When ZrVBi [I4/mmm] is calculated with SevenNet-l3i5 (machine-learned potential), the E_form is -0.1 eV/atom.
We ran r2SCAN+rVV10 on S4 W1 Zr1 [P-6m2] (remark: doubtful: it includes the strain energy of another functional's geometry) and found that its E_form is -1.2 eV/atom.